Simulation summary

Crystal & Space group & Theory & Remark & Result & measured \\
\hline
ordered GdP0.75Sb0.25 & Cmmm, no. 65 & PET-OMat-S (machine-learned potential) & - & shear modulus (VRH average) 42.27 GPa; E_VRH 105.9 GPa; Hill-averaged Poisson ratio 0.253; polycrystalline longitudinal sound velocity 4.297 km/s; speed of sound (shear waves, polycrystal) 2.472 km/s; Debye temperature (elastic) 278.4 K & - \\
Ca2ScNbO6 & R-3, no. 148 & SevenNet-l3i5 (machine-learned potential) & doubtful: the cell is unstable against strain in DFT & shear modulus (VRH average) 40.59 GPa; E_VRH 111.4 GPa; elastic modulus C11 274.7 GPa; elastic modulus C12 121.5 GPa; elastic modulus C13 81.69 GPa; elastic modulus C33 207.9 GPa & - \\
zinc blende aluminum arsenide & - & PET-OMAD-S (machine-learned potential) & - & shear modulus (VRH average) 36.61 GPa; E_VRH 93.02 GPa; elastic modulus C11 99.95 GPa; elastic modulus C12 51.34 GPa; elastic modulus C44 48.18 GPa; Hill-averaged Poisson ratio 0.271 & shear modulus = 42.4 GPa, Young's modulus = 116 GPa, C11 = 119 GPa (zincblende, 298 K), C12 = 57.2 GPa (zinc blende, 300 K), C44 = 59.9 GPa (zinc blende, 77 K), Poisson's ratio = 0.27 \\
Sc3SbBi2 & P-3m1, no. 164 & MACE-MPA-0 (machine-learned potential) & - & shear modulus (VRH average) 35.21 GPa; E_VRH 88.78 GPa; elastic modulus C11 106.7 GPa; elastic modulus C12 34.81 GPa; elastic modulus C13 44.71 GPa; elastic modulus C33 94.76 GPa & - \\
CdTi2C & R3m, no. 160 & PET-OMat-S (machine-learned potential) & - & shear modulus (VRH average) 58.23 GPa; E_VRH 148.8 GPa; elastic modulus C11 237.4 GPa; elastic modulus C12 76.71 GPa; elastic modulus C13 45.53 GPa; elastic modulus C33 201.9 GPa & - \\
Cs3Rb2LiSb2 & R-3m, no. 166 & SevenNet-0+D3(BJ) (machine-learned potential) & - & shear modulus (VRH average) 4.68 GPa; E_VRH 12.05 GPa; elastic modulus C11 18.81 GPa; elastic modulus C12 9.62 GPa; elastic modulus C13 2.50 GPa; elastic modulus C33 18.78 GPa & - \\
RbKLiAs & P21/m, no. 11 & MACE-MPA-0 (machine-learned potential) & - & shear modulus (VRH average) 6.81 GPa; E_VRH 17.78 GPa; Hill-averaged Poisson ratio 0.305; polycrystalline longitudinal sound velocity 3.044 km/s; speed of sound (shear waves, polycrystal) 1.613 km/s; Debye temperature (elastic) 167.8 K & - \\
CaLuRh2 & P4/mmm, no. 123 & PBEsol & - & shear modulus (VRH average) 44.34 GPa; E_VRH 115.6 GPa; elastic modulus C11 166.5 GPa; elastic modulus C12 69.94 GPa; elastic modulus C13 65.82 GPa; elastic modulus C33 146.6 GPa & - \\
Ca2MgO3 & P-3m1, no. 164 & rigid-ion Morse (force field) & - & shear modulus (VRH average) 63.54 GPa; E_VRH 164.0 GPa; elastic modulus C11 193.5 GPa; elastic modulus C12 96.61 GPa; elastic modulus C13 93.12 GPa; elastic modulus C33 223.0 GPa & - \\
MgCd2As2 & P-3m1, no. 164 & PBEsol & - & shear modulus (VRH average) 22.48 GPa; E_VRH 59.94 GPa; elastic modulus C11 95.60 GPa; elastic modulus C12 54.76 GPa; elastic modulus C13 34.96 GPa; elastic modulus C33 99.56 GPa & - \\
HfTi2CuAu2Al3 & Amm2 & SevenNet-0 (machine-learned potential) & - & shear modulus (VRH average) 17.41 GPa; E_VRH 50.07 GPa; Hill-averaged Poisson ratio 0.438; polycrystalline longitudinal sound velocity 4.194 km/s; speed of sound (shear waves, polycrystal) 1.393 km/s; Debye temperature (elastic) 184.6 K & - \\
TiIr5P & P4/mmm, no. 123 & PET-OMat-S (machine-learned potential) & - & shear modulus (VRH average) 127.1 GPa; E_VRH 328.9 GPa; elastic modulus C11 412.3 GPa; elastic modulus C12 194.1 GPa; elastic modulus C13 190.2 GPa; elastic modulus C33 420.6 GPa & - \\
KGe2H3O5 & P1, no. 1 & MACE-MPA-0 (machine-learned potential) & - & shear modulus (VRH average) 16.31 GPa; E_VRH 42.46 GPa; Hill-averaged Poisson ratio 0.302; polycrystalline longitudinal sound velocity 4.644 km/s; speed of sound (shear waves, polycrystal) 2.473 km/s; Debye temperature (elastic) 332.5 K & - \\
Si4GeSn3 & P-43m & PET-OMat-S (machine-learned potential) & - & shear modulus (VRH average) 37.39 GPa; E_VRH 91.77 GPa; elastic modulus C11 91.94 GPa; elastic modulus C12 38.14 GPa; elastic modulus C44 46.62 GPa; Hill-averaged Poisson ratio 0.227 & - \\
Y2Sc6N & Fm-3m & SevenNet-0 (machine-learned potential) & - & shear modulus (VRH average) 7.00 GPa; E_VRH 20.19 GPa; elastic modulus C11 63.19 GPa; elastic modulus C12 54.42 GPa; elastic modulus C44 9.59 GPa; Hill-averaged Poisson ratio 0.441 & - \\
ordered In0.375Ga0.625P & P3m1, no. 156 & PET-OMat-S (machine-learned potential) & - & shear modulus (VRH average) 38.63 GPa; E_VRH 97.10 GPa; elastic modulus C11 118.7 GPa; elastic modulus C12 43.24 GPa; elastic modulus C13 32.11 GPa; elastic modulus C33 147.6 GPa & - \\